When Cr2TiO4 in I41/amd is calculated with r2SCAN+U, the phonon contribution to the Helmholtz free energy (T = 50 K) is 67 meV per atom, the phonon contribution to the Helmholtz free energy (T = 100 K) is 65 meV per atom, the phonon contribution to the Helmholtz free energy (T = 200 K) is 55 meV per atom, the phonon contribution to the Helmholtz free energy (T = 298 K) is 38 meV per atom, the phonon contribution to the Helmholtz free energy (T = 600 K) is -50 meV per atom and the phonon contribution to the Helmholtz free energy (T = 1000 K) is -222 meV per atom.
When SnGe4O9 in C2, no. 5 is calculated with DFT-r2SCAN, the phonon contribution to the Helmholtz free energy (T = 50 K) is 74 meV per atom, the phonon contribution to the Helmholtz free energy (T = 100 K) is 72 meV per atom, the phonon contribution to the Helmholtz free energy (T = 200 K) is 62 meV per atom, the phonon contribution to the Helmholtz free energy (T = 298 K) is 46 meV per atom, the phonon contribution to the Helmholtz free energy (T = 600 K) is -39 meV per atom and the phonon contribution to the Helmholtz free energy (T = 1000 K) is -206 meV per atom.
We ran DFT-r2SCAN on RbIn(SeO4)2 in R-3, no. 148 and found that its phonon contribution to the Helmholtz free energy (T = 50 K) is 68 meV per atom, its phonon contribution to the Helmholtz free energy (T = 100 K) is 65 meV per atom, its phonon contribution to the Helmholtz free energy (T = 200 K) is 52 meV per atom, its phonon contribution to the Helmholtz free energy (T = 298 K) is 30 meV per atom, its phonon contribution to the Helmholtz free energy (T = 600 K) is -70 meV per atom and its phonon contribution to the Helmholtz free energy (T = 1000 K) is -257 meV per atom.
When K5AuO2Te in P4/mmm is calculated with r2SCAN+rVV10, the phonon contribution to the Helmholtz free energy (T = 50 K) is 29 meV per atom, the phonon contribution to the Helmholtz free energy (T = 100 K) is 23 meV per atom, the phonon contribution to the Helmholtz free energy (T = 200 K) is -1 meV per atom, the phonon contribution to the Helmholtz free energy (T = 298 K) is -36 meV per atom, the phonon contribution to the Helmholtz free energy (T = 600 K) is -187 meV per atom and the phonon contribution to the Helmholtz free energy (T = 1000 K) is -445 meV per atom.
We ran r2SCAN+U on MgV2O4 in Cm, no. 8 and found that its phonon contribution to the Helmholtz free energy (T = 50 K) is 72 meV per atom, its phonon contribution to the Helmholtz free energy (T = 100 K) is 72 meV per atom, its phonon contribution to the Helmholtz free energy (T = 200 K) is 66 meV per atom, its phonon contribution to the Helmholtz free energy (T = 298 K) is 53 meV per atom, its phonon contribution to the Helmholtz free energy (T = 600 K) is -20 meV per atom and its phonon contribution to the Helmholtz free energy (T = 1000 K) is -172 meV per atom.
When KNaEuNbO5 in P4/nmm is calculated with DFT-r2SCAN, the phonon contribution to the Helmholtz free energy (T = 50 K) is 57 meV per atom, the phonon contribution to the Helmholtz free energy (T = 100 K) is 55 meV per atom, the phonon contribution to the Helmholtz free energy (T = 200 K) is 42 meV per atom, the phonon contribution to the Helmholtz free energy (T = 298 K) is 22 meV per atom, the phonon contribution to the Helmholtz free energy (T = 600 K) is -79 meV per atom and the phonon contribution to the Helmholtz free energy (T = 1000 K) is -268 meV per atom.
When α-Zr in P63/mmc is calculated with DFT-r2SCAN, the phonon contribution to the Helmholtz free energy (T = 50 K) is 24 meV per atom, the phonon contribution to the Helmholtz free energy (T = 100 K) is 19 meV per atom, the phonon contribution to the Helmholtz free energy (T = 200 K) is -4 meV per atom, the phonon contribution to the Helmholtz free energy (T = 298 K) is -38 meV per atom, the phonon contribution to the Helmholtz free energy (T = 600 K) is -188 meV per atom and the phonon contribution to the Helmholtz free energy (T = 1000 K) is -446 meV per atom.
When AgBi2F12 in P-1, no. 2 is calculated with r2SCAN+rVV10, the phonon contribution to the Helmholtz free energy (T = 50 K) is 47 meV per atom, the phonon contribution to the Helmholtz free energy (T = 100 K) is 43 meV per atom, the phonon contribution to the Helmholtz free energy (T = 200 K) is 27 meV per atom, the phonon contribution to the Helmholtz free energy (T = 298 K) is 1 meV per atom, the phonon contribution to the Helmholtz free energy (T = 600 K) is -117 meV per atom and the phonon contribution to the Helmholtz free energy (T = 1000 K) is -330 meV per atom.
When LaBiO2Te in I4mm, no. 107 is calculated with DFT-r2SCAN, the phonon contribution to the Helmholtz free energy (T = 50 K) is 36 meV per atom, the phonon contribution to the Helmholtz free energy (T = 100 K) is 31 meV per atom, the phonon contribution to the Helmholtz free energy (T = 200 K) is 10 meV per atom, the phonon contribution to the Helmholtz free energy (T = 298 K) is -20 meV per atom, the phonon contribution to the Helmholtz free energy (T = 600 K) is -155 meV per atom and the phonon contribution to the Helmholtz free energy (T = 1000 K) is -393 meV per atom.
We ran DFT-r2SCAN on Ca2ScNbO6 in P21/c and found that its phonon contribution to the Helmholtz free energy (T = 50 K) is 63 meV per atom, its phonon contribution to the Helmholtz free energy (T = 100 K) is 62 meV per atom, its phonon contribution to the Helmholtz free energy (T = 200 K) is 54 meV per atom, its phonon contribution to the Helmholtz free energy (T = 298 K) is 38 meV per atom, its phonon contribution to the Helmholtz free energy (T = 600 K) is -48 meV per atom and its phonon contribution to the Helmholtz free energy (T = 1000 K) is -218 meV per atom.
We ran DFT-r2SCAN on CaTa2O3(PO4)2 in C2/c, no. 15 and found that its phonon contribution to the Helmholtz free energy (T = 50 K) is 85 meV per atom, its phonon contribution to the Helmholtz free energy (T = 100 K) is 84 meV per atom, its phonon contribution to the Helmholtz free energy (T = 200 K) is 76 meV per atom, its phonon contribution to the Helmholtz free energy (T = 298 K) is 61 meV per atom, its phonon contribution to the Helmholtz free energy (T = 600 K) is -16 meV per atom and its phonon contribution to the Helmholtz free energy (T = 1000 K) is -171 meV per atom.
When fluorite-type NbH2 in Fm-3m is calculated with DFT-r2SCAN, the phonon contribution to the Helmholtz free energy (T = 50 K) is 163 meV per atom, the phonon contribution to the Helmholtz free energy (T = 100 K) is 162 meV per atom, the phonon contribution to the Helmholtz free energy (T = 200 K) is 156 meV per atom, the phonon contribution to the Helmholtz free energy (T = 298 K) is 146 meV per atom, the phonon contribution to the Helmholtz free energy (T = 600 K) is 95 meV per atom and the phonon contribution to the Helmholtz free energy (T = 1000 K) is -10 meV per atom.